- indium phosphide (InP), arsenic-on-indium substitution, net spin 1 μB at charge +1 and 0 μB at charge 0: HSE06 (remark: such values missed their lab check) emission bandwidth at 0 K for electron capture by a center of charge +1 0.16 eV, PL FWHM (0 K, hole capture, initial charge 0) 0.16 eV